Simulation summary

SevenNet-l3i5 (machine-learned potential) gives orthorhombic Ca₂Al₂O₅ (calcium aluminum oxide) (space group No. 69) an E_form of -3.01 eV/atom. Measurements on Ca2Al2O5 (phase not stated) find a formation enthalpy of -704 kcal/mol (298 K).
DFT-r2SCAN predicts that tetragonal GeNi₃Si₂ (space group No. 99) (lattice parameters set to PtNi₃Si₂ values) has a (ρλ)_c of 8.581 10⁻¹⁶ Ω m².
DFT-r2SCAN predicts that VNbCSn (space group P-3m1) has a cell volume per atom of 14.7 Å³/atom.
DFT-PBEsol predicts that orthorhombic La₂PdSi (lanthanum palladium silicide) (space group No. 38) (lattice parameters set to La₂CuSi values) has a bulk resistivity at room temperature of 170.4 μΩ·cm.